DFT results

Y4Ge3 (I-43d), at 1.5 GPa by r²SCAN → calculated E_gap 0.00 eV
Tl2PdSe2 (Immm, #71), on the lattice of K2PdSe2 by r²SCAN → calculated E_gap 0.00 eV
Fe2Se3 (R-3, #148), spins ferromagnetic by OFR2 → calculated E_gap 0.00 eV
Zr5Mo2 (I4/mmm) by vdW-DF-C09 → calculated E_gap 0.00 eV
MgAg2Mn2O6 (R-3, #148) by HSE12s → calculated E_gap 2.68 eV
Cu4In4Se7S (Imm2, #44) by r²SCAN (remark: doubtful: the gap is so narrow that the bands may be crossed or inverted) → calculated E_gap 0.04 eV
CuSbAs (P213, #198), at 1 GPa by HSE06 → calculated E_gap 0.00 eV
Sc4Zr2Al2SiC (I4/mmm, #139), -1.2% uniaxial strain along [100] by r²SCAN → calculated E_gap 0.00 eV
CdPO2F (P21/m, #11) by HSE06+D3 → calculated E_gap 2.89 eV
C4H10O (P1, #1), at 1.5 GPa by r2SCAN+D3(BJ) → calculated E_gap 6.73 eV
Sc2MoO6 (I-42m) by evGW0@r2SCAN → calculated E_gap 5.17 eV
Y2AsSb (P-6m2, #187) by HSE06 → calculated E_gap 0.00 eV
In2B2Al3As7 (R3m) by PBEsol → calculated E_gap 0.00 eV
Pb3HgS4 (P1, #1) by MS-PBEl → calculated E_gap 0.94 eV
AsNS2Cl6 (Immm, #71) by HSE06+D3 → calculated E_gap 2.31 eV
Ag2Al2S2TeSe (P1, #1), P1 order with 58% unlike pairs by r²SCAN → calculated E_gap 0.77 eV